Calculated properties

| Compound | Space group | Theory | CIELAB lightness L* | CIELAB a* | CIELAB b* (+ yellow, − blue) | Colour coordinate C* (CIELAB) |
|---|---|---|---|---|---|---|
| Cu5Au2Ga2 | P-1 | r²SCAN | 86 | 0.00 | 6 | 6 |
| EuPd<sub>3</sub>S<sub>4</sub> | No. 223 | r²SCAN | 71 | 2 | 2 | 3 |